Simulation summary

Compound  System  Theory  Remark  log10 of the ZPE-corrected reverse rate constant in s⁻¹ at 125 °C  log10 of the ZPE-corrected reverse rate constant in s⁻¹ at 400 °C
SiO<sub>2</sub>/Si<sub>0.75</sub>Ge<sub>0.25</sub>(001) interface with the Si<sub>0.75</sub>Ge<sub>0.25</sub> strained to Si  Si dangling bond (backed by two Si and one Ge, a centre of the Pb family) near the interface, 0.9 Å into the Si0.75Ge0.25 from interface 1, total charge 0, reaction: Si-H + H2S → Si-SH + H2  r2SCAN+rVV10 + transition-state theory with a kT/h prefactor  one path at one site in one model; the products have a lower arrangement; not checked against measurements  0.6  5.9
a C dangling bond (backed by three Si) near the interface of SiO2 on the polar faces of 4H-SiC  0.8 Å into the 4H-SiC from interface 2, the C face, (000-1), of 4H-SiC against SiO2, total charge +1, reaction: among the atoms of C-H + H in a bond of the channel, a step that breaks C-H and Si-H and forms C-H and C-Si  HSE06 + transition-state theory with a kT/h prefactor  one path at one site in one model; a more direct path may be much lower; the products have a lower arrangement; this method missed its lab check  3.9  7.8
near-interface Ga dangling bond backed by three As, Al<sub>2</sub>O<sub>3</sub> on In<sub>0.5</sub>Ga<sub>0.5</sub>As(110)  1.2 Å into the In0.5Ga0.5As from interface 1, the upper (110) face of In0.5Ga0.5As against Al2O3, total charge +1, reaction: Ga-H + H on an anion → bare Ga + H2  HISS + transition-state theory with a kT/h prefactor  one path at one site in one model; an end point may not be fully relaxed; the products have a lower arrangement; not checked against measurements  9.2  11.0